Computed values

CaPdZnGa2 (space group I-4m2) by PBEsol -> computed band gap 0.00 eV
Hf₂Ti₂CN₃ (space group Pmmm, no. 47) by LDA -> volume 10.4 Å³/atom
V₂Rh₃ (space group Immm, no. 71), at 4 GPa by r²SCAN (remark: without LO-TO splitting) -> highest zone-center phonon frequency 277 cm-1
Sr3CaMg6Ga2 (space group R3m) by PET-OMat-S (machine-learned potential) -> volume 28.3 Å³/atom
WTiSe₃Te (space group P3m1, no. 156) by r2SCAN+D3(BJ) -> lowest optical phonon at the zone centre (negative if imaginary) 14.31 cm⁻¹
HfTiCN (space group R3m, no. 160), at 7.5 GPa by PBEsol (remark: without LO-TO splitting) -> highest zone-center phonon frequency 706 cm-1
Cs₂SnCl₃I (space group I4mm, no. 107) by HSE06 -> computed band gap 2.14 eV
ScPdGaAl₄ (space group P4/mmm, no. 123) by r²SCAN -> volume 17.0 Å³/atom